First-principles data

interstitial chlorine in amorphous indium gallium zinc oxide (In:Ga:Zn = 10:1:1), site mean | DD-PBE0 + transition-state theory with r2SCAN prefactors (remark: a learned potential made the glass; not checked against measurements; a lower hop is often missed; one hop doesn't show how mobile it is) | log₁₀(k/s⁻¹) for the lowest-barrier Cl hop to another site, q = -1, 100 °C: -12.1 | log₁₀(k/s⁻¹) for the lowest-barrier Cl hop to another site, q = -1, 250 °C: -4.8 | log₁₀(k/s⁻¹) for the lowest-barrier Cl hop to another site, q = -1, 400 °C: -0.7
the aqueous cleavage of the Si-O bond of Si(OSiH3)2(O⁻)-OSiH3 (a cluster model of SiO2 in an alkali) by acid hydrolysis with H3O⁺, 3 further explicit waters, etchant at 1 mol/L, associative path | LC-ωPBE-D3(BJ)/SMD//B3LYP-D4 (remark: this method missed its lab check) | reactant-complex free energy at 25 °C, referenced to the free reactants: -54.2 kJ mol⁻¹ | ΔG of the first intermediate (adduct) vs. separated reactants at 25 °C: -12.8 kJ mol⁻¹ | relative free energy at 25 °C of the adduct formed as the second intermediate, with the sum of the isolated reactants set to zero: 12.5 kJ mol⁻¹ | Gibbs free energy of the third intermediate (adduct) relative to the separated reactants at 25 °C: 1.7 kJ mol⁻¹ | ΔG(TS4) vs. separated reactants (Si–O cleavage, 25 °C): 7.0 kJ mol⁻¹ | Gibbs free energy of the product complex relative to the separated reactants at 25 °C: -44.2 kJ mol⁻¹
hexagonal GaN (P63mc) with Ti substituting for 6.25% of the Ga atoms (2.7×10²¹ cm⁻³), neutral-dopant supercell, cell held at the pristine r2SCAN lattice, mirror-only site symmetry, spin-orbit coupling omitted | HSE06 on r2SCAN geometries (remark: not checked against measurements; another form is close in energy, and other methods may prefer it; one dopant per cell can't show mixed charge states) | number of mobile carriers per dopant in the bands of the host: 0.00
Si0.5Ge0.5(100)-(2×1), with one Cl on each dimer atom, O atom (bonded to O, and to Si of the surface; O-O 1.51 Å, O-surface Si 1.66 Å) of intact adsorbed O2, coverage 0.82 per nm² | r2SCAN ΔSCF on r2SCAN+rVV10 geometries (remark: not checked against measurements; one random arrangement of the alloy; at best metastable, as a reacted form is lower; a bond of the surface opens; less sure, as electrons probably drifted into a level that the hole pulls down) | ΔE_B(O 1s) relative to O bound to 2 H in H2O(g): -2.28 eV | O 1s BE shift due to final-state effects, referenced to O with 2 bonded H neighbors in H2O vapor: -5.26 eV
Zn substituting for one Cu atom in the first layer of the Cu(100) surface | RPBE on rescaled rev-vdW-DF2 geometries (remark: the same calculation in rev-vdW-DF2 missed its lab check on pure metals) | reaction energy ΔE for host + Zn(s) → Zn-substituted host + Cu(s): -0.43 eV | segregation energy relative to the equivalent site 5.4 Å below the surface (negative if this site is favored): -0.21 eV
product complex of the gas-phase ligand exchange Rh(acac)(cod) + BCl3 → Rh(cod)Cl + BCl2OC(CH3)(CHC(CH3)(O)), singlet; acac: acetylacetonate, cod: 1,5-cyclooctadiene | PBE0-D3(BJ)//ωB97X-D3(BJ) (remark: not checked against measurements) | H(298 K) − ΣH(free reactants, 298 K): -145.8 kJ mol⁻¹
Mo interstitial in a-La2Si2O7, total charge 0, sample mean over the set of cells | PBEsol on r2SCAN geometries (remark: not checked against measurements; a learned potential made the glass) | energy barrier to migrate 10 Å from the most stable site: 2.34 eV
reaction Al(C2H5)(dmap)* → Al(C2H5)* + dmap* on Al/Cu-terminated η2-CuAl(001) (axes b < c < a), dmap: 1-dimethylamino-2-propoxide | harmonic transition-state theory on RPBE//rev-vdW-DF2 (remark: DFT didn't follow the whole path) | lg(k_fwd/s⁻¹) at 200 °C: 3.4 | lg(k_fwd/s⁻¹) at 300 °C: 5.1 | lg(k_fwd/s⁻¹) at 400 °C: 6.2 | base-10 logarithm of the per-site reverse rate constant in s⁻¹ at 300 °C and unit coverages: 6.5
monoclinic ZrO2, Mn incorporated on the Zr sublattice (MnZr), charge -1, spin 2, about C1 symmetry, nucleus: Zr with 7 O at 2.05 to 2.28 Å, 3.13 Å from the atom with the most spin | r2SCAN on HSE06 geometries (remark: hardly checked against measurements for such a metal; the isotropic part lacks core polarization; in a test radical the isotropic part was over 25% off the all-electron value) | ⁹¹Zr anisotropic hyperfine coupling constant b (A∥ = a + 2b): -0.43 MHz
alpha-Al2O3 [#167], C–Y complex (CAl–YAl), charge 0, spin 1/2, about C1 symmetry, nucleus: O with 4 Al at 1.85 to 1.98 Å, 2.5 Å from the atom with the most spin | r2SCAN on HSE06 geometries | ¹⁷O NQCC: 2.47 MHz | net unpaired spin inside the atomic Voronoi polyhedron: 0.025 electrons
zinc-blende ZnS [#216], Cu incorporated on the Zn sublattice (CuZn) | r2SCAN with HSE06 band edges + a polaron self-interaction correction (remark: less sure for a partly filled d or f shell; the host's gap may be too narrow; this method missed its lab check) | acceptor ionization energy (0/-): 1.52 eV | (0/-) thermodynamic transition level below the conduction band edge: 1.86 eV [observed: ZnS (zinc blende, F-43m): defect level above the valence band 1.2 eV (for Cu, acceptor)]
hexagonal La2O3 [P-3m1], Cu on La's site, charge +2, spin 1, about C1 symmetry, nucleus: La with 7 O at 2.34 to 2.81 Å, 2.72 Å from the atom with the most spin, mean of 2 alike | PBEsol on HSE06 geometries (remark: a lower, rearranged state exists) | net unpaired spin inside the atomic Voronoi polyhedron: -0.005 electrons
clean GaN(10-10), surface Ga atom (bonded to 3 N, and to O of the adsorbate; level with the adsorbate-free surface's top heavy atom) beside intact adsorbed O2, coverage 1.01 × 10¹⁴ cm⁻² | HSE06 ΔSCF on r2SCAN+rVV10 geometries (remark: its lab check passed, but had no case like this) | E_B(Ga 2p3/2) − E_B(substrate Ga 2p3/2): 0.54 eV
bare NiAl(110), ordered monolayer of the phosphonic acid C8H19O3P (R-PO(OH)2 → RPO3* + H2, R = octyl), 3.46 molecules per nm², 2 per cell | r2SCAN+rVV10 on rev-vdW-DF2 geometries (remark: not checked against measurements; the molecules pull a cation off the surface, and may etch it) | reaction energy per molecule relative to the uncoated surface and gas-phase molecules (negative = favorable): -3.46 eV
Sb on S's site in free-standing monolayer 1T-PtS2 | HSE06 (remark: such sites, shapes and spins missed their lab check) | shortest Sb–Pt interatomic distance at charge -1: 2.62 Å | Bader charge of the Sb atom in charge state -1: 0.76 e
beta-Ga2O3 [C2/m], Sr on Ga's site, charge +1, spin 1, on the Ga site with 6 O at a mean 2.00 Å, about Cs symmetry, nucleus: Ga with 6 O at 1.92 to 2.07 Å, 3.24 Å from the atom with the most spin, mean of 2 alike | HSE06 (remark: a lower, rearranged state exists; the isotropic part lacks core polarization) | principal value of A(⁶⁹Ga) closest to zero: -15.1 MHz | ⁶⁹Ga principal hyperfine coupling constant (second largest in magnitude): -15.6 MHz | largest-magnitude principal value of the ⁶⁹Ga hyperfine tensor: -15.9 MHz